First-principles data

revPBE+D3 gives NbFeSb (F-43m) a Nb spin magnetic moment m$_s$ of 0.00 μB and a Fe spin magnetic moment m$_s$ of 0.00 μB. vdW-DF2 gives C14 Laves phase NbFe$_2$ a Nb spin magnetic moment m$_s$ of 0.13 μB and a Fe spin magnetic moment m$_s$ of 1.71 μB. DFT (r2SCAN) gives the gallium niobium sulfide GaNb$_4$S$_8$ (F-43m) a Nb spin magnetic moment m$_s$ of 0.00 μB. RPBE gives NbMn2 (P63/mmc) a Nb spin magnetic moment m$_s$ of 0.06 μB and a Mn spin magnetic moment m$_s$ of 1.21 μB.